{"compound": "monoclinic BeAs2", "space_group": "No. 14", "method": "HSE06", "calculated direct band gap [eV]": 1.500}
{"compound": "SnSi2Ge3", "space_group": "P-4m2", "system": "neutral Ge vacancy (site 4 of 4), 24-atom cell, from the pure elements", "method": "SevenNet-l3i5 (machine-learned potential)", "defect formation enthalpy ΔHf [eV]": 0.8}
{"compound": "CBiO3", "space_group": "R-3m", "system": "sheet, 1 layer", "method": "rev-vdW-DF2", "EA [eV]": 3.2}
{"compound": "SrNiCu2Ga4", "space_group": "R-3m", "system": "(10-10) surface, 5.9 Å film", "method": "PBEsol", "vacuum work function [eV]": 4.0}
{"compound": "tetragonal TaP", "space_group": "No. 109", "system": "Sn dopant on a Ta site (Sn_{Ta}), 1 in every 18 substituted", "method": "r2SCAN", "remark": "doubtful: the k-mesh, or the interpolation on it, may be too coarse", "c [Å]": 11.47}
{"compound": "rhombohedral Sb4Se3", "space_group": "No. 166", "system": "Te dopant on a Se site (Te_{Se}) (site 3 of 3), 5.56% Te substitution", "method": "MVS", "DOS within ~0.4 eV of EF [states/eV per atom]": 0.092}
{"compound": "3R-AgAlO2", "system": "Ru dopant on an Al site (Ru_{Al}), 1 in every 7 substituted", "method": "HSE06", "lattice constant a [Å]": 2.922, "c [Å]": 18.35, "average nearest-neighbor distance at the 6-coordinate dopant site [Å]": 2.046, "change in average atomic volume [%]": 2.410}
{"compound": "YZr3C2S2", "space_group": "P3m1", "method": "HSE06", "DOS within ~0.2 eV of EF [states/eV per atom]": 0.310}